According to transition-state theory on optB88-vdW//r²SCAN+rVV10, the reaction [C8H20NSi]* + HfCl4 → Cl* + [C8H20NSi]HfCl3* at a full inhibitor layer of butyl(dimethylamino)dimethylsilane (bound by SiMe2(nBu)(NMe2) → SiC8H20N* + ½ H2; 2.0 per nm²) on W(110) (clean surface) (1.48 nm² cell, gas at 10 Pa) (remark: not checked against measurements; from a constrained structure, not a true saddle; the product can fall back, so it assumes a further step that takes 1 s; with estimated vibrations) has a log10 of the net rate per site in s⁻¹, ignoring competing reactions (150 °C) of -18.5, a log10 of the net rate per site in s⁻¹, ignoring competing reactions (250 °C) of -17.6 and a log10 of the net rate per site in s⁻¹, ignoring competing reactions (350 °C) of -17.0.
At the harmonic transition-state theory on rev-vdW-DF2 level, the reaction cyclo[C(C)CCHC(CC)CHCH]* → CCHC(CC)CHCHCC* on Ru(0001) precovered with 9.8 O per nm² (1.02 nm² cell) (remark: this method missed its lab check on clean surfaces' barriers; the layer rearranges into a higher form than its reference, and a lower one may exist) shows a log10 of the forward rate constant in s⁻¹ (200 °C) of 1.1, a log10 of the forward rate constant in s⁻¹ (300 °C) of 3.4 and a log10 of the forward rate constant in s⁻¹ (400 °C) of 5.0.
According to HSE06 hybrid DFT, interstitial O near the interface of amorphous Al2O3 on amorphous InGa3Zn2O8 (1.6 Å into the amorphous InGa3Zn2O8 from interface 2, bonded to 1 O at charge +2, bonded to 2 Ga + 1 Zn at charge -2) (remark: one site in one model; includes a wider rearrangement of the stack; not converged with the cell's size; this method missed its lab check) has a transition level above valence band of amorphous InGa3Zn2O8 (+2/+1) of 1.19 eV, a transition level below conduction band of amorphous InGa3Zn2O8 (+2/+1) of 1.67 eV, a transition level above valence band of amorphous Al2O3 (+2/+1) of 0.81 eV and a transition level below conduction band of amorphous Al2O3 (+2/+1) of 4.63 eV.
At the a collision-limit estimate on CCSD(T)//PBE0-D3(BJ) with Lindemann falloff level, the gas-phase reaction ZnCl2 → ZnCl + Cl (remark: not checked against measurements) shows a log10 of an upper bound on the rate constant in s⁻¹ (300 °C, in 100 Pa of N2) of -27.8.